First-principles data

A (101)-oriented surface of tetragonal Co4Pt3 [I4/mmm] (7.9 Å thick) was studied in PBEsol, where its density of states within about 0.2 eV of the Fermi level equals 1.241 states/eV per atom, its spin polarisation near the Fermi level equals -56.29 % and its largest spin moment on one atom equals 2.009 μB.